Simulation summary

Within r2SCAN meta-GGA, beta-MgMoO₄ is found to have a density of 3.82 g/cm3, a formation energy with respect to competing phases of -45 meV atom⁻¹ and a cohesive energy of 5.60 eV atom⁻¹.